DFT results

r²SCAN run on NbTi₄S₅Se₅ (P3m1) finished: density of states within about 0.4 eV of the Fermi level = 0.350 states/eV per atom
GFN1-xTB (tight binding) run on SnNb₃S₇Se (P3m1) (remark: doubtful: it relaxed to a cell whose proportions differ from the given one's by over 8%) finished: density of states within about 0.4 eV of the Fermi level = 0.878 states/eV per atom
mBEEF run on A15 Mo₃Ge finished: density of states within about 0.4 eV of the Fermi level = 0.469 states/eV per atom
optB86b-vdW run on Ir₂Fe (P3̄m1) finished: density of states within about 0.4 eV of the Fermi level = 1.111 states/eV per atom, spin polarisation near the Fermi level = -1.15 %, largest spin moment on one atom = 2.369 μB
optB88-vdW run on ordered Sr₀.₅Ca₀.₅RuSi₀.₇₅Ge₀.₂₅ (I4mm) finished: density of states within about 0.4 eV of the Fermi level = 0.437 states/eV per atom
OFR2 run on Cu₈Ni₃Co (P3̄m1) finished: density of states within about 0.4 eV of the Fermi level = 0.658 states/eV per atom, spin polarisation near the Fermi level = -34.81 %, largest spin moment on one atom = 1.721 μB
LDA run on Cu₂FeCa₃O₆ (C2/m) finished: density of states within about 0.4 eV of the Fermi level = 0.337 states/eV per atom, spin polarisation near the Fermi level = -62.16 %, largest spin moment on one atom = 2.605 μB
LDA (VWN) run on Hf3Rh2Cu (P4/mmm) finished: density of states within about 0.4 eV of the Fermi level = 0.776 states/eV per atom
r²SCAN run on VW (Pm-3m), 1 + 1 superlattice finished: density of states within about 0.4 eV of the Fermi level = 0.871 states/eV per atom, Drude plasma energy (mean over directions) = 7.821 eV, resistivity times mean free path, ρλ (mean over directions) = 5.601 10⁻¹⁶ Ω m²
r²SCAN run on MoNi5 (P4/mmm) finished: density of states within about 0.4 eV of the Fermi level = 1.096 states/eV per atom, spin polarisation near the Fermi level = -54.61 %, highest zone-centre vibration of the computed cell = 289.5 cm⁻¹, largest spin moment on one atom = 0.834 μB
PBEsol run on Zn₂Cu₃V (P4/mmm) finished: density of states within about 0.4 eV of the Fermi level = 0.526 states/eV per atom, highest zone-centre vibration of the computed cell = 264.0 cm⁻¹
r²SCAN run on ordered SrNiSi₀.₅Ge₂.₅ (Amm2) finished: density of states within about 0.4 eV of the Fermi level = 0.329 states/eV per atom, highest zone-centre vibration of the computed cell = 307.3 cm⁻¹, energy of mixing from SrNiSi3 and SrNiGe3 in the I4mm structure = 7.397 meV/atom
BEEF-vdW run on SrMgAl4 (Cmmm) finished: density of states within about 0.4 eV of the Fermi level = 0.474 states/eV per atom
r²SCAN run on Pt₂RuSc₃ (P4/mmm) finished: density of states within about 0.4 eV of the Fermi level = 0.377 states/eV per atom
TASK run on AlIn3N2PAs (Pm) finished: density of states within about 0.4 eV of the Fermi level = 0.068 states/eV per atom
HSE06+D3(BJ) run on W₃NbS₂Se₆ (P3m1) finished: density of states within about 0.4 eV of the Fermi level = 0.169 states/eV per atom
r²SCAN run on ZnPdScMg (Imm2) finished: density of states within about 0.4 eV of the Fermi level = 0.543 states/eV per atom, energy of mixing from Sc2PdZn and Mg2PdZn in the Fm-3m structure = -32.39 meV/atom
LDA run on Al₅Nb (P6₃22) finished: density of states within about 0.4 eV of the Fermi level = 0.581 states/eV per atom
rev-vdW-DF2 run on ordered Sr₂.₅Ca₀.₅MgAg₂ (I4/mmm) finished: density of states within about 0.4 eV of the Fermi level = 0.740 states/eV per atom
HSE06 run on In4AlAsN2Sb2 (Cm) finished: density of states within about 0.4 eV of the Fermi level = 0.110 states/eV per atom
LDA run on Rh₃Ti (R3̄m) finished: density of states within about 0.4 eV of the Fermi level = 0.915 states/eV per atom
r²SCAN run on Pt6Cd3Ag (Pm) finished: density of states within about 0.4 eV of the Fermi level = 0.505 states/eV per atom, shear modulus (Hill average) = 52.34 GPa, Young's modulus (Hill average) = 143.4 GPa, highest zone-centre vibration of the computed cell = 205.7 cm⁻¹, energy of mixing from Pt3Ag2 and Pt3Cd2 in the R-3m structure = -16.82 meV/atom, Poisson's ratio (Hill average) = 0.370
N12 run on Ga₃CuIn₂O₆ (C2/m), ε_biax = +1.5% in the (001) plane finished: density of states within about 0.4 eV of the Fermi level = 0.214 states/eV per atom
BEEF-vdW run on Pd₂NiNb₃Ti₆ (Cmmm), +1.12% shear, axes [100] and [001] finished: density of states within about 0.4 eV of the Fermi level = 1.094 states/eV per atom, energy relative to the unstrained cell = 0.384 meV/atom, shear stress = 0.685 GPa
LDA run on Au₅IrCr₂ (I4/mmm) finished: density of states within about 0.4 eV of the Fermi level = 0.709 states/eV per atom, spin polarisation near the Fermi level = 64.73 %, largest spin moment on one atom = 3.373 μB
PBEsol run on RuIr3O8 (R-3) finished: density of states within about 0.4 eV of the Fermi level = 0.602 states/eV per atom, shear modulus (Hill average) = 156.3 GPa, Young's modulus (Hill average) = 404.0 GPa, elastic constant C11 = 541.0 GPa, elastic constant C12 = 223.6 GPa, elastic constant C13 = 206.1 GPa
r2SCAN+SOC run on ordered HgSi₀.₂₅Ge₀.₇₅Te (P3m1), (0001)-plane biaxial strain: -2.25%, cell clamped out of plane finished: density of states within about 0.4 eV of the Fermi level = 0.285 states/eV per atom, mean in-plane stress, positive in tension = -0.960 GPa
LDA run on Pb₃La₄SiO₄ (I4mm) (remark: doubtful) finished: density of states within about 0.4 eV of the Fermi level = 0.331 states/eV per atom
r²SCAN run on BiY₆O₁₂ (R3̄), uniaxially strained by -2.4% along [0001] finished: density of states within about 0.4 eV of the Fermi level = 0.571 states/eV per atom, energy relative to the unstrained cell = 5.460 meV/atom, uniaxial stress, positive in tension = -5.259 GPa
PBEsol run on Sn₄EuCa (P2/m) finished: density of states within about 0.4 eV of the Fermi level = 0.882 states/eV per atom, spin polarisation near the Fermi level = 81.75 %, highest zone-centre vibration of the computed cell = 173.7 cm⁻¹, largest spin moment on one atom = 6.877 μB, energy of mixing from CaSn2 and EuSn2 in the P-3m1 structure = 3.716 meV/atom
PBEsol run on Sc2PSe (C2/m) finished: density of states within about 0.4 eV of the Fermi level = 0.378 states/eV per atom, highest zone-centre vibration of the computed cell = 312.8 cm⁻¹
HSE06 run on ordered Ba₀.₅Sr₀.₅In₀.₂₅Ga₀.₇₅Al (I4mm), +1.5% shear, axes [110] and [001] finished: density of states within about 0.4 eV of the Fermi level = 0.237 states/eV per atom, energy relative to the unstrained cell = 0.511 meV/atom, shear stress = 0.396 GPa